Calculated properties

α-cristobalite SiO2(101) with 4.9 single silanols per nm², reaction O-SiH3* + N2H4 → O-SiH2(NHNH2)* + H2 (co-reactant's ligand exchange; following O-H* + SiH3(NiPr2) → O-SiH3* + HNiPr2; the grafted Si is bonded to one O of the surface), 1.63 nm² cell
functional: RPBE//r2SCAN+rVV10
remark: r2SCAN+rVV10 missed its lab check on barriers; a higher saddle may lie on the way
activation barrier relative to the adsorbed state: 1.56 eV
saddle-point energy relative to the separated reactants: 1.10 eV
reverse barrier from the adsorbed products: 1.60 eV

Si(100)-(2×1), with one F on each dimer atom, etch step (*Si)SiF3 + HF(g) → *SiH + SiF4(g) (HF breaking the last Si-Si back bond; once the site has reacted with 2 F2; Ge in place of one of the site's Si neighbours), 1.18 nm² cell
functional: ωB97M-V//r2SCAN+rVV10
remark: r2SCAN+rVV10 missed its lab check on barriers
activation barrier relative to the adsorbed state: 1.60 eV
transition-state energy vs. reactants at infinite separation: 1.27 eV
reverse barrier from the adsorbed products: 2.99 eV
overall energy barrier, desorption included (largest energy rise from any state to any later state): 1.60 eV